DFT results

When the (100) surface of Si3C in Pmn21 (10.0 Å film) is calculated with PW91 (remark: doubtful: it includes the strain energy of another functional's geometry), the surface energy is 1.14 J/m².